LaPbO<sub>2</sub>Cl (I4mm, no. 107) by r2SCAN => computed energy band gap 3.5 eV
AgTlTe<sub>2</sub> (silver thallium telluride) (C2/m, no. 12) by PBEsol => computed energy band gap 0.0 eV [observed: AgTlTe2 (phase not stated): band gap = 0.6 eV]